First-principles data

m-hafnium oxide, complex formed by interstitial hydrogen and an yttrium substitutional on hafnium, charge +1, spin 1/2, about C1 symmetry, nucleus: H with 1 O at 0.98 Å and 1 Hf at 2.35 Å, part of the defect, 2.82 Å from the atom with the most spin by HSE06 -> isotropic ¹H HFCC a_iso -0.53 MHz, ¹H dipolar hyperfine coupling T (A∥ = a_iso + 2T) 2.87 MHz, local spin population from Voronoi analysis -0.001 electrons